At the HSE06 level, ordered ZnTe₀.₅S₀.₅ in No. 8 shows a calculated minimum direct band gap of 2.16 eV.

At the HSE06+D3 level, Lu2CI2 in R-3m shows a calculated minimum direct band gap of 1.68 eV and a density of 8.45 g/cm³.